DFT results

| crystal | system | method | remark | reaction energy of the ligand's uptake [eV] |
|---|---|---|---|---|
| fluorinated α-Al₂O₃(0001) with 15.3×10¹⁴ F/cm² | reaction Al(NMe2)2* + F* + HNMe2(g) → Al(NMe2)3* + HF(g) at a top Al atom (originally bonded to 3 O and 3 F), A = 1.37 nm² per surface cell | RPBE//r2SCAN+rVV10 | not checked against measurements; a state may be metastable; the last uptake includes an O atom's return to its site | 2.21 |